First-principles data

When conduction-band electrons in SrBi6V4O20 (P-1, #2) is calculated with HSE06 with spin–orbit coupling (remark: The electrons are so heavy that they may hop rather than move in bands, which the calculation assumes), the Seebeck coefficient at 300 K (doping 1e+18 per cm³) is -709 μV/K, the Seebeck coefficient at 300 K (doping 1e+19 per cm³) is -510 μV/K, the Seebeck coefficient at 300 K (doping 1e+20 per cm³) is -311 μV/K and the Seebeck coefficient at 300 K (doping 1e+21 per cm³) is -104 μV/K. When conduction-band electrons in barium metaniobate (BaNb2O6) (Pbam, #55) is calculated with r2SCAN with spin–orbit coupling, the Seebeck coefficient at 300 K (doping 1e+18 per cm³) is -564 μV/K, the Seebeck coefficient at 300 K (doping 1e+19 per cm³) is -367 μV/K, the Seebeck coefficient at 300 K (doping 1e+20 per cm³) is -184 μV/K and the Seebeck coefficient at 300 K (doping 1e+21 per cm³) is -71 μV/K. When holes in Al2GeO4F2 (Pnma) is calculated with r2SCAN with spin–orbit coupling, the Seebeck coefficient at 300 K (doping 1e+18 per cm³) is 624 μV/K, the Seebeck coefficient at 300 K (doping 1e+19 per cm³) is 427 μV/K, the Seebeck coefficient at 300 K (doping 1e+20 per cm³) is 235 μV/K and the Seebeck coefficient at 300 K (doping 1e+21 per cm³) is 82 μV/K. When holes in Pb2VO2F5 (P-1) is calculated with HSE06 with spin–orbit coupling, the Seebeck coefficient at 300 K (doping 1e+18 per cm³) is 648 μV/K, the Seebeck coefficient at 300 K (doping 1e+19 per cm³) is 450 μV/K, the Seebeck coefficient at 300 K (doping 1e+20 per cm³) is 256 μV/K and the Seebeck coefficient at 300 K (doping 1e+21 per cm³) is 84 μV/K. When conduction-band electrons in SrAl2(PO4)2F2 (P212121, #19) is calculated with r2SCAN with spin–orbit coupling, the Seebeck coefficient at 300 K (doping 1e+18 per cm³) is -437 μV/K, the Seebeck coefficient at 300 K (doping 1e+19 per cm³) is -246 μV/K, the Seebeck coefficient at 300 K (doping 1e+20 per cm³) is -94 μV/K and the Seebeck coefficient at 300 K (doping 1e+21 per cm³) is -18 μV/K. When holes in Sr5CaTe6 (C2/m) is calculated with r2SCAN with spin–orbit coupling, the Seebeck coefficient at 300 K (doping 1e+18 per cm³) is 462 μV/K, the Seebeck coefficient at 300 K (doping 1e+19 per cm³) is 268 μV/K, the Seebeck coefficient at 300 K (doping 1e+20 per cm³) is 103 μV/K and the Seebeck coefficient at 300 K (doping 1e+21 per cm³) is 29 μV/K. When conduction-band electrons in wurtzite-stannite Ag2ZnSiS4 is calculated with HSE06 with spin–orbit coupling, the Seebeck coefficient at 300 K (doping 1e+18 per cm³) is -308 μV/K, the Seebeck coefficient at 300 K (doping 1e+19 per cm³) is -132 μV/K and the Seebeck coefficient at 300 K (doping 1e+20 per cm³) is -35 μV/K. We ran HSE06 with spin–orbit coupling on positive charge carriers (holes) in ordered Sr0.25Ca0.75S (Cmmm, #65) and found that its Seebeck coefficient at 300 K (doping 1e+18 per cm³) is 522 μV/K, its Seebeck coefficient at 300 K (doping 1e+19 per cm³) is 327 μV/K, its Seebeck coefficient at 300 K (doping 1e+20 per cm³) is 154 μV/K and its Seebeck coefficient at 300 K (doping 1e+21 per cm³) is 57 μV/K. We ran HSE06 with spin–orbit coupling on positive charge carriers (holes) in Sr4Zn3F14 (P-62m, #189) (remark: The holes are so heavy that they may hop rather than move in bands, which the calculation assumes) and found that its Seebeck coefficient at 300 K (doping 1e+18 per cm³) is 799 μV/K, its Seebeck coefficient at 300 K (doping 1e+19 per cm³) is 601 μV/K, its Seebeck coefficient at 300 K (doping 1e+20 per cm³) is 403 μV/K and its Seebeck coefficient at 300 K (doping 1e+21 per cm³) is 207 μV/K. We ran HSE06 with spin–orbit coupling on positive charge carriers (holes) in elpasolite K2LiAlF6 and found that its Seebeck coefficient at 300 K (doping 1e+18 per cm³) is 813 μV/K, its Seebeck coefficient at 300 K (doping 1e+19 per cm³) is 614 μV/K, its Seebeck coefficient at 300 K (doping 1e+20 per cm³) is 416 μV/K and its Seebeck coefficient at 300 K (doping 1e+21 per cm³) is 221 μV/K. We ran r2SCAN with spin–orbit coupling on conduction-band electrons in NiN2Se2 (C2/m, #12) (remark: The undoped crystal's own electrons and holes change the coefficient by 10 μV/K or more up to 10²⁰ per cm³ at 300 K, up to 10²¹ at 600 K and up to 10²¹ at 900 K, and the second set's often at heavier doping and lower temperature too. Those values hang on the gap, and on giving electrons and holes the same relaxation time. r2SCAN usually makes a gap too narrow. HSE06 gives these bands a gap of 0.30 eV) and found that its Seebeck coefficient at 300 K (doping 1e+18 per cm³) is -51 μV/K, its Seebeck coefficient at 300 K (doping 1e+19 per cm³) is -74 μV/K, its Seebeck coefficient at 300 K (doping 1e+20 per cm³) is -195 μV/K and its Seebeck coefficient at 300 K (doping 1e+21 per cm³) is -117 μV/K. When positive charge carriers (holes) in BaPd(SO4)2 (C2/m, #12) is calculated with r2SCAN with spin–orbit coupling (remark: The undoped crystal's own electrons and holes change the coefficient by 10 μV/K or more up to 10¹⁸ per cm³ at 900 K, and the second set's often at heavier doping and lower temperature too. Those values hang on the gap, and on giving electrons and holes the same relaxation time. r2SCAN usually makes a gap too narrow. HSE06 gives these bands a gap of 3.32 eV; The holes are so heavy that they may hop rather than move in bands, which the calculation assumes), the Seebeck coefficient at 300 K (doping 1e+18 per cm³) is 762 μV/K, the Seebeck coefficient at 300 K (doping 1e+19 per cm³) is 564 μV/K, the Seebeck coefficient at 300 K (doping 1e+20 per cm³) is 365 μV/K and the Seebeck coefficient at 300 K (doping 1e+21 per cm³) is 159 μV/K.